r2SCAN meta-GGA predicts that HfZr5Ru4 intermetallic (P4/mmm) has a field gradient Vzz (Hf) of 15.6 ×10²¹ V/m², a field gradient's asymmetry (Hf) of 0.00, a quadrupole coupling size (Hf) of 1275 MHz and a highest NQR line (Hf) of 273 MHz. r2SCAN meta-GGA predicts that the titanium palladium antimonide Ti6Pd5Sb (Cmmm) has a sizes of spin moments (with spin-orbit coupling, Ti) of 0.72 μB.